DFT results

Formula; Symmetry; Functional; Result
WMoSeS3; P3m1; PBE+D3(BJ); "calculated density 7.026 g/cm3; average nearest-neighbour interatomic distance 2.425 Å; unit cell dimension a 3.181 Å; lattice parameter c 12.27 Å; mean separation ⟨d⟩ between selenium and its 3 closest neighbors 2.518 Å; mean separation ⟨d⟩ between sulfur and its 3 closest neighbors 2.408 Å"
Ag4Cu4ZnCd3; Pmm2; DFT (PBEsol); "calculated density 9.346 g/cm3; average nearest-neighbour interatomic distance 2.630 Å; unit cell dimension a 4.937 Å; lattice constant b 5.488 Å; lattice parameter c 7.136 Å; mean separation ⟨d⟩ between cadmium and its 16 closest neighbors 3.065 Å"
Hf2Sn2S5Se3; Pm; r²SCAN+D3(BJ); "calculated density 5.694 g/cm3; average nearest-neighbour interatomic distance 2.574 Å; unit cell dimension a 6.473 Å; lattice constant b 3.684 Å; lattice parameter c 12.13 Å; conventional unit cell angle β 91.15 degrees"
TaNb3N4; C2; DFT (PBE); "calculated density 9.777 g/cm3; average nearest-neighbour interatomic distance 2.223 Å; unit cell dimension a 4.119 Å; lattice constant b 10.32 Å; lattice parameter c 4.119 Å; conventional unit cell angle β 90.03 degrees"
Ga5P2Sb3; Imm2; r2SCAN meta-GGA; "calculated density 5.139 g/cm3; average nearest-neighbour interatomic distance 2.457 Å; unit cell dimension a 4.148 Å; lattice constant b 20.66 Å; lattice parameter c 5.849 Å; mean separation ⟨d⟩ between gallium and its 4 closest neighbors 2.540 Å"
Fe2Pt8Co5Ni; I-42m; DFT (PBE); "calculated density 15.47 g/cm3; average nearest-neighbour interatomic distance 2.608 Å; unit cell dimension a 5.364 Å; lattice parameter c 15.11 Å; mean separation ⟨d⟩ between nickel and its 12 closest neighbors 2.624 Å; mean separation ⟨d⟩ between cobalt and its 12 closest neighbors 2.667 Å"
Mg3ZnS3Se; Amm2; DFT (PBE); "calculated density 2.802 g/cm3; average nearest-neighbour interatomic distance 2.428 Å; unit cell dimension a 4.041 Å; lattice constant b 8.060 Å; lattice parameter c 11.41 Å; mean separation ⟨d⟩ between zinc and its 4 closest neighbors 2.432 Å"
Li2Sb2Se3S; Pm; DFT (PBE); "calculated density 4.515 g/cm3; average nearest-neighbour interatomic distance 2.623 Å; unit cell dimension a 5.776 Å; lattice constant b 5.667 Å; lattice parameter c 5.921 Å; conventional unit cell angle β 92.74 degrees"
Ta10NbV; C2/m; r2SCAN meta-GGA; "calculated density 15.24 g/cm3; average nearest-neighbour interatomic distance 2.810 Å; unit cell dimension a 5.692 Å; lattice constant b 9.287 Å; lattice parameter c 8.538 Å; conventional unit cell angle β 109.4 degrees"
In4BrCl3; Cm; r2SCAN meta-GGA; "calculated density 4.399 g/cm3; average nearest-neighbour interatomic distance 2.861 Å; unit cell dimension a 8.735 Å; lattice constant b 9.048 Å; lattice parameter c 6.558 Å; conventional unit cell angle β 109.9 degrees"
AlIn3Sb4; Pm-3m; DFT (PBEsol); "calculated density 6.729 g/cm3; average nearest-neighbour interatomic distance 2.981 Å; unit cell dimension a 5.961 Å; mean separation ⟨d⟩ between indium and its 6 closest neighbors 2.981 Å; mean separation ⟨d⟩ between aluminum and its 6 closest neighbors 2.981 Å"
Ba8HfZrO12; R-3; DFT (PBEsol); "calculated density 6.545 g/cm3; average nearest-neighbour interatomic distance 2.352 Å; unit cell dimension a 10.33 Å; lattice parameter c 12.85 Å; mean separation ⟨d⟩ between hafnium and its 6 closest neighbors 2.116 Å; mean separation ⟨d⟩ between zirconium and its 6 closest neighbors 2.130 Å"